Hf$_3$Ta$_2$Si$_6$S (No. 59)
functional: r2SCAN
formation energy from the elements: -0.73 eV/atom

Pb(CO$_3$)$_2$ (No. 14)
functional: r2SCAN
B$_0$: 37 GPa

Tl$_2$ReO$_6$ (No. 136)
functional: r2SCAN
magnetization M: 0.00 μB per atom

Na6SeS5 (P31m)
functional: DD-RSH-CAM with spin-orbit coupling
computed bandgap energy: 2.77 eV

Na$_8$Ca$_2$Zr$_{26}$N$_{39}$ (No. 1)
functional: r2SCAN
formation energy from the elements: -1.62 eV/atom

CaSm$_2$Gd$_5$N$_8$ (No. 139)
functional: r2SCAN
modulus of elasticity in shear: 97 GPa
Young's modulus: 238 GPa

yttrium arsenide (No. 194)
functional: r²SCAN+rVV10
B$_0$: 64 GPa

Ba$_5$HgTa$_{24}$O$_{66}$ (No. 150)
functional: r2SCAN
formation energy from the elements: -3.12 eV/atom